Calculated properties

crystal, symmetry, case, functional, remark, atomic spin population (Voronoi partitioning) [electrons]
orthorhombic HfO2 (hafnia), No. 29, "Y–vacancy defect pair (Y_Hf–V_O), charge 0, spin 1/2, on the O site with 3 Hf at a mean 2.10 Å, about C1 symmetry, nucleus: Hf with 6 O at 2.03 to 2.20 Å, with the most spin", DD-PBE0 on HSE06 geometries, the electron may be partly the host's own, 0.240